DFT results

Formula, System, Functional, Remark, Ionization energy [eV]
Ga1 In1 Se2, "2D slab, -0.75% biaxial strain in its plane", DFT (PBEsol), doubtful, 5.80
Bi2 Ge1 Te4, 2D slab, DFT (PBEsol), -, 5.15
Ge1 Sb4 Se8 Sn1, 2D slab, PBEsol+D3(BJ), doubtful, 5.34
B2PN, sheet, WC, -, 4.88
Ge1 Sc2 Se1 Te3, "2D slab, -0.5% biaxial strain in its plane", HSEsol, doubtful, 4.89
Bi1 Sb5 Te9, "2D slab, +1% uniaxial strain along a shortest lattice vector", WC, -, 4.99
Sb4Ga2Se6Te3, sheet, DFT (PBEsol), doubtful, 4.81
Cl1 In1 O1, "2D slab, +2.4% biaxial strain in its plane", PBE+D3(BJ), -, 7.81
MoTe2, sheet, DFT (PBEsol), -, 4.94
Cl2 Co1, "2D slab, +2.4% biaxial strain in its plane", r2SCAN meta-GGA, -, 7.06
Mo1 S4 W1, "2D slab, -0.5% biaxial strain in its plane", DFT (PBE), -, 5.79
Ga1 In5 Se2 Te4, "2D slab, +2% biaxial strain in its plane", DFT (PBEsol), -, 5.47
MnNiP2S6, "sheet, -1% uniaxial strain along a shortest lattice vector", DFT (PBE), -, 5.27
Ca1 O2 Sn1, "2D slab, -1.6% biaxial strain in its plane", HSE06@PBE, -, 4.42
ZrSnS4, "sheet, +1% biaxial strain in its plane", HSE06@PBE, -, 7.28
AsSbSeTe2, sheet, DFT (PBE), -, 4.94